Calculated properties

Within rev-vdW-DF2, the band of the Si-O stretch of OH bonded to Si (the higher in wavenumber of 2 such; one mode per cell) at the reacting site after the step O-H* + Hf(MeCp)2Me(OMe) → O-Hf(MeCp)Me(OMe)* + MeCpH on low-cristobalite SiO₂(101) (single-silanol coverage: 4.9 nm⁻²) (1.6 nm² supercell) (remark: not checked against measurements; the product may have lower forms) is found to have an infrared band strength per cell for out-of-plane polarisation of 57 km/mol.